{"formula": "LuCoF5 (lutetium cobalt fluoride)", "sg": "No. 15", "xc": "PBEsol+DMFT", "maximum long-time d-shell magnetic moment in the paramagnetic phase [Bohr magnetons]": 2.927, "max. instantaneous d moment [Bohr magnetons]": 2.940}
{"formula": "Mn-Pt compound MnPt", "sg": "No. 38", "xc": "PBEsol+DMFT", "remark": "not the ground state", "maximum long-time d-shell magnetic moment in the paramagnetic phase [Bohr magnetons]": 3.962, "max. instantaneous d moment [Bohr magnetons]": 4.061}
{"formula": "Hf-Rh-Fe-Al compound Hf3RhFe2Al3", "sg": "No. 189", "xc": "PBEsol+DMFT", "maximum long-time d-shell magnetic moment in the paramagnetic phase [Bohr magnetons]": 0.332, "max. instantaneous d moment [Bohr magnetons]": 1.776, "mass enhancement m*/m": 1.235}
{"formula": "Fe6Al2PN", "sg": "C2/m", "xc": "PBEsol+DMFT", "maximum long-time d-shell magnetic moment in the paramagnetic phase [Bohr magnetons]": 1.705, "max. instantaneous d moment [Bohr magnetons]": 2.326, "mass enhancement m*/m": 3.459}
{"formula": "In-Y-Fe compound In3Y4Fe2", "sg": "No. 10", "xc": "PBEsol+DMFT", "maximum long-time d-shell magnetic moment in the paramagnetic phase [Bohr magnetons]": 1.307, "max. instantaneous d moment [Bohr magnetons]": 2.136, "mass enhancement m*/m": 2.227}
{"formula": "Co-Pt-Fe compound CoPt6Fe5", "sg": "No. 65", "case": "external pressure of 5 GPa", "xc": "PBEsol+DMFT", "maximum long-time d-shell magnetic moment in the paramagnetic phase [Bohr magnetons]": 2.553, "max. instantaneous d moment [Bohr magnetons]": 2.797}
{"formula": "Co-Ni-Cu-Sn compound Co2NiCu3Sn2", "sg": "No. 6", "xc": "PBEsol+DMFT", "maximum long-time d-shell magnetic moment in the paramagnetic phase [Bohr magnetons]": 0.625, "max. instantaneous d moment [Bohr magnetons]": 1.495, "mass enhancement m*/m": 1.747}
{"formula": "Co-Ni-Cu compound Co4Ni3Cu", "sg": "No. 10", "case": "uniaxially strained by +1% along [010]", "xc": "PBEsol+DMFT", "maximum long-time d-shell magnetic moment in the paramagnetic phase [Bohr magnetons]": 1.035, "max. instantaneous d moment [Bohr magnetons]": 1.667, "mass enhancement m*/m": 2.416}